Computed values

| crystal | symmetry | system | functional | DOS near E$_F$ (about ±0.4 eV) [states/eV per atom] |
|---|---|---|---|---|
| CaRh2GeP | I4mm | In substituting for Ge, 20% In | DFT-HSE06 | 0.310 |
| hafnium indium telluride (Hf$_2$InTe$_4$) | P2/m | - | DFT-HSE06 | 0.343 |
| dihafnium silicide | I4/mcm | - | N12 | 0.491 |
| Hf-In-Ga compound Hf$_9$In$_2$Ga$_{25}$ | I4/mmm | dopants far apart | r2SCAN+SOC | 0.253 |